At the r2SCAN+rVV10 level, Y3Bi2Te (Immm) shows a difference in reflectivity between polarization directions at a wavelength of 1550 nm of 1 points.
At the PBEsol level, Ca1 O2 Y2 (I4/mmm) (wavelength: 1550, thickness: 10) shows a difference in reflectivity between polarization directions at a wavelength of 1550 nm of 41 points.
At the r2SCAN+rVV10 level, Au1 Ca3 (Pnma) shows a difference in reflectivity between polarization directions at a wavelength of 1550 nm of 3 points.